First-principles data

| Crystal | Method | Remark | Result |
|---|---|---|---|
| BF2* → BF* + F* on Mo(321) | harmonic transition-state theory on RPBE//rev-vdW-DF2 | - | log10 of the forward rate constant in s⁻¹ (200 °C) 11.0; log10 of the forward rate constant in s⁻¹ (300 °C) 11.3; log10 of the forward rate constant in s⁻¹ (400 °C) 11.5; log10 of the backward rate constant in s⁻¹ (300 °C, per site at unit coverages) 0.2 |
| IrH(PF3)4(a) → IrH(PF3)3(a) + PF3(a) on the iridium (111) surface | harmonic transition-state theory on optB88-vdW//rev-vdW-DF2 | the same calculation in rev-vdW-DF2 missed its lab check on barriers; no saddle, as the path falls straight to the products; further bonds break past the saddle | log10 of the forward rate constant in s⁻¹ (200 °C) 9.9; log10 of the forward rate constant in s⁻¹ (300 °C) 10.2; log10 of the forward rate constant in s⁻¹ (400 °C) 10.4; log10 of the backward rate constant in s⁻¹ (300 °C, per site at unit coverages) -16.7; log10 of the reaction probability per collision from the gas (300 °C) -0.4 |
| Ru(C2H5)(CO)2(a) → Ru(C2H5)(CO)(a) + CO(a) on the ruthenium (10-11) surface | harmonic transition-state theory on rev-vdW-DF2 | this method missed its lab check on barriers | log10 of the forward rate constant in s⁻¹ (200 °C) 11.9; log10 of the forward rate constant in s⁻¹ (300 °C) 12.0; log10 of the forward rate constant in s⁻¹ (400 °C) 12.2; log10 of the backward rate constant in s⁻¹ (300 °C, per site at unit coverages) 9.7 |
| step in which adsorbed C2H5 and adsorbed O react to give adsorbed C2H4 and adsorbed OH on Rh(211) | harmonic transition-state theory on optB88-vdW//rev-vdW-DF2 | the same calculation in rev-vdW-DF2 missed its lab check on barriers | log10 of the forward rate constant in s⁻¹ (200 °C, per site at unit coverages) 0.4; log10 of the forward rate constant in s⁻¹ (300 °C, per site at unit coverages) 2.5; log10 of the forward rate constant in s⁻¹ (400 °C, per site at unit coverages) 4.0; log10 of the backward rate constant in s⁻¹ (300 °C, per site at unit coverages) -1.6 |